Computed values

Compound	Symmetry	Case	Functional	Remark	Result
rhombohedral intermetallic PtAu	R-3m	neutral Au-on-Pt antisite, supercell size: 32 atoms	DFT-PBEsol	-	density of states within about 0.4 eV of the Fermi level 0.629 states/eV per atom
TiMoS4	P-6m2	Sc substituting for Ti, 1 in 4	DFT (LDA)	-	density of states within about 0.4 eV of the Fermi level 0.181 states/eV per atom
tetragonal Si2GeC	P-4m2	-	DFT-r2SCAN	-	density of states within about 0.4 eV of the Fermi level 0.156 states/eV per atom
orthorhombic tungsten titanium molybdenum telluride WTiMo2Te8	Pmm2	-	rev-vdW-DF2	-	density of states within about 0.4 eV of the Fermi level 0.445 states/eV per atom
rhombohedral WSiC2	R3m	B incorporated on the C sublattice (4-fold site), on 1 of 14 sublattice sites	vdW-DF-cx	-	density of states within about 0.4 eV of the Fermi level 0.390 states/eV per atom
trigonal tungsten molybdenum nitride W3MoN4	P3m1	neutral vacant Mo site, supercell size: 32 atoms	WC	-	density of states within about 0.4 eV of the Fermi level 0.580 states/eV per atom
tetragonal nickel cobalt sulfide NiCo2S4	I41/amd	Ge incorporated on the Co sublattice, on 1 of 8 sublattice sites	DFT-PBE	-	density of states within about 0.4 eV of the Fermi level 0.564 states/eV per atom
trigonal tantalum tin selenide TaSnSe4	P-3m1	Nb incorporated on the Ta sublattice, dopant: Nb, 16.7%	vdW-DF	doubtful	density of states within about 0.4 eV of the Fermi level 0.554 states/eV per atom
W2Mo2Ge3Si5	Pm	-	optB88-vdW	-	density of states within about 0.4 eV of the Fermi level 0.166 states/eV per atom
monoclinic SnSi3Ge4	Cm	Al incorporated on the Si sublattice (site 1 of 3), on 1 of 12 sublattice sites	DFT-PBEsol	-	density of states within about 0.4 eV of the Fermi level 0.118 states/eV per atom
hexagonal tungsten molybdenum nitride WMoN2	P63/mmc	Zr incorporated on the W sublattice, on 1 of 8 sublattice sites	DFT-r2SCAN	-	density of states within about 0.4 eV of the Fermi level 0.382 states/eV per atom
Nb4C3Si MAX phase	-	Sb incorporated on the Si sublattice, dopant: Sb, 25%	DFT-PBE	-	density of states within about 0.4 eV of the Fermi level 0.434 states/eV per atom
rhombohedral intermetallic RuCuAl4	R-3m	Pb incorporated on the Al sublattice (next to 1 Cu and 3 Ru), on 1 of 16 sublattice sites	DFT (LDA)	doubtful: the average over energy may be far from the value at the Fermi level itself, and can even change the other way	density of states within about 0.4 eV of the Fermi level 0.381 states/eV per atom
trigonal Zr3CN2	P-3m1	-	r2SCAN+rVV10	-	density of states within about 0.4 eV of the Fermi level 0.276 states/eV per atom
monoclinic intermetallic HfVMo2	P2/m	Ta incorporated on the vanadium sublattice, dopant: Ta, 25%	revTPSS	-	density of states within about 0.4 eV of the Fermi level 0.995 states/eV per atom
cubic intermetallic SrPt2	Fd-3m	Ta incorporated on the Sr sublattice, on 1 of 8 sublattice sites	DFT-r2SCAN	-	density of states within about 0.4 eV of the Fermi level 0.550 states/eV per atom
cubic barium titanium ruthenium oxide Ba2TiRuO6	Fm-3m	vanadium incorporated on the Ti sublattice, on 1 of 4 sublattice sites	DFT-r2SCAN	doubtful	density of states within about 0.4 eV of the Fermi level 0.205 states/eV per atom; spin polarisation near the Fermi level -96.89 %; net spin moment of the cell 7 μB; largest spin moment on one atom 1.216 μB
tetragonal intermetallic AuGaAl	I-4m2	Ag incorporated on the Au sublattice, 25% Ag doping, +4.5% biaxial strain in the (001) plane	DFT-PBE	-	density of states within about 0.4 eV of the Fermi level 0.317 states/eV per atom
tetragonal AlIn2P2Sb	I4mm	-	r2SCAN+D3(BJ)+SOC	-	density of states within about 0.4 eV of the Fermi level 0.291 states/eV per atom
trigonal tantalum niobium nitride TaNbN	P31m	Sb incorporated on the Ta sublattice, dopant: Sb, 16.7%	DFT-PBEsol	-	density of states within about 0.4 eV of the Fermi level 0.396 states/eV per atom
hexagonal intermetallic BaFe2Al9	P6/mmm	Ni incorporated on the Fe sublattice, on 1 of 4 sublattice sites	DFT-r2SCAN	-	density of states within about 0.4 eV of the Fermi level 0.412 states/eV per atom
Co3Pt2Cu3	P4mm	-	WC	-	density of states within about 0.4 eV of the Fermi level 0.880 states/eV per atom; spin polarisation near the Fermi level -50.19 %; largest spin moment on one atom 1.725 μB
tetragonal titanium nitride TiN	I4/mmm	neutral vacant Ti site, 32-atom supercell at -4.5% (001) epitaxial strain	DFT-PBE	-	density of states within about 0.4 eV of the Fermi level 0.364 states/eV per atom
rhombohedral GeSi7	R3	-	GFN1-xTB (tight binding)	-	density of states within about 0.4 eV of the Fermi level 0.207 states/eV per atom
hexagonal scandium tantalum indium carbide ScTaInC	P-6m2	-	DFT-PBE	-	density of states within about 0.4 eV of the Fermi level 0.374 states/eV per atom
tetragonal intermetallic LiZn	P4/mmm	neutral vacant Zn site, supercell size: 32 atoms	DFT-PBEsol	-	density of states within about 0.4 eV of the Fermi level 0.299 states/eV per atom
TaWTe4	P-6m2	-	DFT-r2SCAN	doubtful	density of states within about 0.4 eV of the Fermi level 0.394 states/eV per atom
orthorhombic molybdenum chromium boride MoCr3B4	Amm2	-	DFT-PBE	-	density of states within about 0.4 eV of the Fermi level 0.626 states/eV per atom
orthorhombic intermetallic Ag5AuIn2	C222	-	DFT (LDA)	-	density of states within about 0.4 eV of the Fermi level 0.286 states/eV per atom
rhombohedral lead cadmium telluride PbCdTe2	R-3m	neutral vacant Cd site, supercell size: 28 atoms	AM05	doubtful	density of states within about 0.4 eV of the Fermi level 0.306 states/eV per atom
tetragonal intermetallic NiAg2Al3	P4/mmm	neutral Ag-on-Ni antisite, supercell size: 24 atoms	WC	-	density of states within about 0.4 eV of the Fermi level 0.301 states/eV per atom
NbWSi4	Cmmm	neutral Si vacancy (next to 3 Nb, 5 Si and 2 W), 36-atom cell	DFT-PBEsol	-	density of states within about 0.4 eV of the Fermi level 0.357 states/eV per atom